| Formula | Space group | System | Functional | Remark | Result |
|---|---|---|---|---|---|
| beryllium interstitial in methylated silica glass (SiCOH) with two methyls per three silicon atoms | - | charge state 0, averaged over cells | DD-PBE0 on r2SCAN geometries | not checked against measurements; the glass is a bond-switching model; charge or spin leaves the guest in some cells; a lower path may be missing | diffusion barrier for 10 Å of travel starting at the global-minimum site 3.58 eV |
| t-phase HfO2 (P42/nmc) anion-doped with S on 3.12% of the anion sublattice | - | fully relaxed Hf32O62S2 supercell | r²SCAN | the same calculation in r2SCAN+rVV10 missed its lab check; the tetragonal cell is distorted, and is tetragonal only on average | one third of the trace of the static dielectric tensor at fixed strain 30.9; lowest eigenvalue of the clamped static dielectric tensor 23.7; intermediate principal static dielectric constant (strain-clamped) 30.7; highest principal static k value at fixed strain 38.3 |
| Si diffusion along the coherent interface of W(001) with TiN(001) | - | 1:1 surface unit cells, twist angle 0°, in-plane strain in TiN of 5.9% and 5.9% | GGA-PBEsol | the same calculation in r2SCAN missed its lab check; an idealized interface | energy of the segregated solute minus that at its most stable site in bulk W -0.23 eV |
| a single Mg adatom at a B step (with a triangular microfacet) of Cu(111) | - | - | transition-state theory on RPBE with r2SCAN+rVV10's prefactor | the same calculation in r2SCAN+rVV10 missed its lab check on barriers; the prefactor is assumed, and may be tenfold off | frequency per pathway of exchange descent at the step edge at 25 °C 2.4e+08 s⁻¹; frequency per pathway of exchange descent at the step edge at 100 °C 1.5e+09 s⁻¹; frequency per pathway of exchange descent at the step edge at 250 °C 1.2e+10 s⁻¹; frequency per pathway of exchange descent at the step edge at 400 °C 3.6e+10 s⁻¹ |
| single hydrogen adatom on a bare RuO2(110) surface | - | - | transition-state theory on RPBE with rev-vdW-DF2's prefactor | the same calculation in r2SCAN+rVV10 missed its lab check on barriers; the slab's magnetism may be an artefact | hopping rate per path in the second easiest direction at 25 °C 2.4e-23 s⁻¹; hopping rate per path in the second easiest direction at 100 °C 3.7e-16 s⁻¹; hopping rate per path in the second easiest direction at 250 °C 6.1e-08 s⁻¹; hopping rate per path in the second easiest direction at 400 °C 0.0022 s⁻¹ |
| Ru2Al3 | I4/mmm | vacancy-assisted niobium migration, occupying the Al lattice site, associated with a missing Al atom | PBEsol on r2SCAN geometries | not checked against measurements; a lower, disordered structure isn't counted | impurity–vacancy binding energy (positive if attractive) 0.07 eV |
| AlN (0001) slab carrying 0.75 F per top Al plus 1.0 adsorbed HF per nm² | - | 1.00 nm² surface cell | r2SCAN+rVV10 | a rebuilt layer, which a real surface needn't reach; from a provisional projection; the polar slab has an unscreened field | mean F-Al ICOHP for added F bonded to 1 Al and 1 H -5.50 eV; mean F–Al BO from ICOBI for added F bound to 1 Al and 1 H 0.41; average F–H ICOHP of added F atoms bonded to 1 Al and 1 H -6.26 eV; mean ICOBI bond order per F–H bond for added F bonded to 1 Al and 1 H 0.44 |
| wurtzite gallium nitride | - | boron replacing gallium next to the gallium vacancy, minimum-energy configuration at every charge state | HSE | the spin is unsure; not checked against measurements | relaxation volume in charge state 0 -9.8 Å^3; biaxial strain coefficient of the formation energy, (001) plane, tensile strain positive, charge state q = 0 156 meV/%; dE_f/dε for uniaxial stress ∥ [100] (ε > 0 in tension, q = 0, min. over orientations) 11 meV/%; dE_f/dε for uniaxial stress ∥ [100] (ε > 0 in tension, q = 0, max. over orientations) 81 meV/% |
| amorphous In-Ga mixed oxide with a molar In-to-Ga ratio of 1:2 | - | Ga atom (bonded to 4 O; 3.60 Å from the defect) at interstitial H (charge -1; as H on metal; nearest metals Ga at 1.8 Å, In at 2.0 Å, In at 2.1 Å, Ga at 3.0 Å and Ga at 3.6 Å) | HSE06 on r2SCAN geometries | such values missed their lab check; a learned potential made the glass; usually not the lowest form at this charge | quadrupole interaction constant C_Q of the ⁷¹Ga nucleus -17.8 MHz |
| monoclinic hafnium oxide | - | nickel interstitial defect, total magnetization (μB): 0 for q = 0, 1 for q = -1 | r²SCAN | one charge is never the lowest (negative U); one charge would lose its carrier to a band; such values missed their lab check | Franck–Condon relaxation energy in charge state 0 after a vertical transition from charge state -1 1.06 eV; Huang–Rhys S of the final charge state 0 after a vertical transition at the geometry of charge state -1 26; ħω_eff, charge state q = 0, along the 0/-1 configuration coordinate 34 meV; ħω_eff, charge state q = -1, along the 0/-1 configuration coordinate 25 meV |
| amorphous In-Zn mixed oxide with a molar In-to-Zn ratio of 1:2 | - | O atom (bonded to 2 In and 2 Zn at 1.94 to 2.14 Å), defect-free, melt-quenched sample 3 | r²SCAN | such values missed their lab check; a learned potential made the glass | oxygen-17 quadrupolar coupling C_Q 2.18 MHz; EFG asymmetry parameter η 0.34 |
| gaseous AlBr2 | - | name: aluminium dibromide | binary-encounter-Bethe (BEB) theory on G0W0 levels//ωB97X-D3(BJ) | this method missed its lab check | maximum total electron ionization cross section σ_max 11.9 Å² |
| the aqueous cleavage of the Ge-O bond of Ge(OGeH3)2(OH)-OGeH3 (a cluster model of GeO2) by F⁻ | - | 3 further explicit waters, etchant at 1 mol/L, associative path | r2SCAN-D4/SMD//B3LYP-D4 | this method missed its lab check | Gibbs free energy change from the separated reactants to the product complex at 25 °C 11.3 kJ/mol |
| clean Co(0001) surface | - | C atom (in CH3; bonded to 3 H, and to 3 Co of the surface) of reacted AlHMe2 (split into CH3Al (on Co), H (on Co) and CH3 (on Co)), coverage = 1.19/nm2 | PBEsol ΔSCF on r2SCAN+rVV10 geometries | its lab check passed, but had no case like this; other products may be lower | BE(C 1s) relative to the Fermi edge with single-line experimental calibration 283.94 eV |
| dissociation of adsorbed HCHO into adsorbed CH2 and O on Ru(0001) with 1.9 preadsorbed Cp ligands per nm² | - | surface cell area 1.59 nm² | optB88-vdW//rev-vdW-DF2 | the same calculation in rev-vdW-DF2 missed its lab check on clean surfaces' barriers; any barrier to entering the layer is left out | saddle-point energy with respect to the gaseous reactant -0.50 eV |
| a shorted capacitor of polar (Pca21) Hf0.5Zr0.5O2 (111) between Ru(0001) electrodes | - | 6 cation planes thick, ordered alloy, hcp Ru strained to fit the film, abrupt single-domain model, polarization counted from cubic fluorite, with Mo in place of the metal of the electrode's first plane at its top interface, polarized away from the top interface, planes counted from the interface that the polarization points away from | r2SCAN+rVV10 | not checked against measurements | electronic density of states D(EF) in cation layer 1 0.090 per eV per cation; electronic density of states D(EF) in cation layer 2 0.0044 per eV per cation; electronic density of states D(EF) in cation layer 3 0.00024 per eV per cation; electronic density of states D(EF) in cation layer 4 0.00035 per eV per cation; electronic density of states D(EF) in cation layer 5 0.0063 per eV per cation; electronic density of states D(EF) in cation layer 6 0.13 per eV per cation |